Calculated properties

hybrid DFT (HSE06) run on CdPb₃SeTe₃ (No. 8) finished: E_f = -0.48 eV per atom
MACE-MPA-0 (machine-learned potential) run on SrAuP (I-4m2) finished: elastic modulus C44 = 22.40 GPa, Voigt-Reuss-Hill Poisson ratio ν_VRH = 0.311, aggregate compressional wave velocity VP = 3.556 km s⁻¹, polycrystalline shear wave velocity = 1.863 km s⁻¹, ΘD (elastic) = 216.0 K